First-principles data

With HSE, we obtain for an O vacancy in amorphous In-Zn oxide (In:Zn = 1:1) (remark: a learned potential made the glass; not checked against measurements) a σ(E$_m$) for long-range migration from the deepest site, over samples, q = +2 of 0.15 eV.

Calculations on O vacancy in amorphous In–Ga–O with a cation ratio In:Ga of 1:1 with r²SCAN (remark: a learned potential made the glass; not checked against measurements) yield a σ(E$_m$) for long-range migration from the deepest site, over samples, q = +2 of 0.23 eV.

With HSE06 (relaxed in HSE06), we obtain for H_i in a-In-Ga-Zn-O (In:Ga:Zn = 2:1:3) (remark: a learned potential made the glass; the activation energy is too high, to judge by measurements) a σ(E$_m$) for long-range migration from the deepest site, over samples, q = +1 of 0.14 eV.

Calculations on hydrogen interstitial (H_i) in amorphous Ga-Zn oxide with Ga:Zn = 1:1 with HSE06 (relaxed in HSE06) (remark: a learned potential made the glass; the activation energy is too high, to judge by measurements) yield a σ(E$_m$) for long-range migration from the deepest site, over samples, q = +1 of 0.07 eV.